Calculated properties

r2SCAN with a full core hole gives an O atom (of a hydroxyl; neighbours Ga at 1.90 Å (which has 4 O), Zn at 2.00 Å (5 O); H at 1.000 Å; 1.0 Å from the defect) at interstitial H (charge +1; as a hydroxyl; nearest metals Ga at 2.2 Å, Ga at 2.4 Å, Zn at 2.5 Å, In at 3.0 Å and In at 3.0 Å) in amorphous indium gallium zinc oxide with an atomic ratio of In:Ga:Zn = 3:2:1 (remark: such values missed their lab check; a learned potential made the glass) a chemical shift of the O K absorption edge onset vs. the same atom with the defect absent of 1.83 eV and a shift in the center of gravity of the O K-edge absorption relative to the same atom without the defect of 1.07 eV.
r2SCAN with half a core hole gives an O atom (of a hydroxyl; neighbours Zn at 2.01 Å (which has 4 O), Zn at 2.05 Å (4 O), Zn at 2.16 Å (4 O); H at 1.002 Å; 1.0 Å from the defect) at interstitial H (charge +1; as a hydroxyl; nearest metals Zn at 2.3 Å, Zn at 2.3 Å, Zn at 2.4 Å, Zn at 2.6 Å and Zn at 2.9 Å) in gallium zinc oxide (amorphous, 1 Ga per 5 Zn) (remark: such values missed their lab check; a learned potential made the glass) a chemical shift of the O K absorption edge onset vs. the same atom with the defect absent of 1.76 eV and a shift in the center of gravity of the O K-edge absorption relative to the same atom without the defect of 1.45 eV.
LAK with a full core hole on r2SCAN geometries gives an O atom (neighbours Zn at 1.97 Å (which has 4 O), Zn at 1.98 Å (5 O), Zn at 2.07 Å (4 O), In at 2.16 Å (5 O); 2.86 Å from the defect) at an O vacancy (charge +2; the missing O was bonded to 2 In and 2 Zn; nearest metals In at 1.8 Å, Zn at 2.2 Å, Zn at 2.5 Å, In at 2.9 Å and Zn at 3.2 Å) in indium zinc oxide (amorphous, 1 In per 5 Zn) (remark: such values missed their lab check; a learned potential made the glass) a chemical shift of the O K absorption edge onset vs. the same atom with the defect absent of -1.86 eV and a shift in the center of gravity of the O K-edge absorption relative to the same atom without the defect of -0.01 eV.
r2SCAN with half a core hole predicts that an O atom (of a hydroxyl; neighbours In at 2.24 Å (which has 6 O), In at 2.28 Å (5 O), In at 2.33 Å (6 O); H at 1.004 Å; 1.0 Å from the defect) at interstitial H (charge +1; as a hydroxyl; nearest metals In at 2.6 Å, In at 2.6 Å, In at 2.6 Å, In at 2.8 Å and In at 3.2 Å) in indium gallium oxide (amorphous, 3 In per 1 Ga) (remark: such values missed their lab check; a learned potential made the glass; includes a lasting rearrangement of the glass) has a chemical shift of the O K absorption edge onset vs. the same atom with the defect absent of 1.56 eV and a shift in the center of gravity of the O K-edge absorption relative to the same atom without the defect of 1.51 eV.
LAK with a full core hole on r2SCAN geometries predicts that an O atom (of a hydroxyl; neighbours Ga at 1.95 Å (which has 4 O), Ga at 2.24 Å (5 O), In at 2.24 Å (6 O); H at 0.995 Å; 0.99 Å from the defect) at interstitial H (charge +1; as a hydroxyl; nearest metals Ga at 2.4 Å, Ga at 2.5 Å, Ga at 2.6 Å, In at 2.8 Å and Ga at 2.8 Å) in indium gallium oxide (amorphous, 1 In per 5 Ga) (remark: such values missed their lab check; a learned potential made the glass) has a chemical shift of the O K absorption edge onset vs. the same atom with the defect absent of 2.07 eV and a shift in the center of gravity of the O K-edge absorption relative to the same atom without the defect of 1.26 eV.
LAK with a full core hole on r2SCAN geometries predicts that an O atom (neighbours Ga at 1.90 Å (which has 4 O), Ga at 1.90 Å (4 O), Ga at 2.01 Å (5 O), Zn at 2.22 Å (5 O); 2.72 Å from the defect) at an O vacancy (charge +2; the missing O was bonded to 2 Ga and 1 Zn; nearest metals Zn at 2.4 Å, Ga at 2.5 Å, Ga at 2.8 Å, Ga at 2.9 Å and Zn at 3.3 Å) in gallium zinc oxide (amorphous, 2 Ga per 1 Zn) (remark: such values missed their lab check; a learned potential made the glass) has a chemical shift of the O K absorption edge onset vs. the same atom with the defect absent of -0.18 eV and a shift in the center of gravity of the O K-edge absorption relative to the same atom without the defect of 0.11 eV.
LAK with a full core hole on r2SCAN geometries gives an O atom (of a hydroxyl; neighbours Ga at 1.85 Å (which has 4 O), Ga at 1.93 Å (5 O); H at 1.021 Å; 1.02 Å from the defect) at interstitial H (charge +1; as a hydroxyl; nearest metals Ga at 2.3 Å, Ga at 2.3 Å, Ga at 2.5 Å, Ga at 2.5 Å and Ga at 3.1 Å) in amorphous Ga₂O₃ (remark: such values missed their lab check; a learned potential made the glass) a chemical shift of the O K absorption edge onset vs. the same atom with the defect absent of 1.45 eV and a shift in the center of gravity of the O K-edge absorption relative to the same atom without the defect of 1.22 eV.
r2SCAN with half a core hole gives an O atom (of a hydroxyl; neighbours Ga at 1.87 Å (which has 4 O), Ga at 2.05 Å (5 O); H at 0.997 Å; 1.0 Å from the defect) at interstitial H (charge +1; as a hydroxyl; nearest metals Ga at 2.2 Å, Ga at 2.5 Å, Ga at 2.7 Å, In at 2.8 Å and Ga at 3.3 Å) in amorphous indium gallium zinc oxide with an atomic ratio of In:Ga:Zn = 2:2:1 (remark: such values missed their lab check; a learned potential made the glass) a chemical shift of the O K absorption edge onset vs. the same atom with the defect absent of 1.70 eV and a shift in the center of gravity of the O K-edge absorption relative to the same atom without the defect of 1.35 eV.
r2SCAN with a full core hole gives an O atom (neighbours Ga at 1.82 Å (which has 4 O), Ga at 1.91 Å (4 O), Ga at 2.06 Å (6 O); 2.67 Å from the defect) at an O vacancy (charge 0; the missing O was bonded to 3 Ga; nearest metals Ga at 1.6 Å, Ga at 1.6 Å, Ga at 2.3 Å, Ga at 3.3 Å and Ga at 3.7 Å) in amorphous Ga-Zn oxide (Ga:Zn = 5:1) (remark: such values missed their lab check; a learned potential made the glass) a chemical shift of the O K absorption edge onset vs. the same atom with the defect absent of -0.20 eV and a shift in the center of gravity of the O K-edge absorption relative to the same atom without the defect of -0.04 eV.